compound; space group; case; functional; DOS near EF (about ±0.4 eV) [states/eV per atom]
MgAgCuIn; F-43m, cubic; Zn_In, 1 of 8 replaced; HSE; 0.177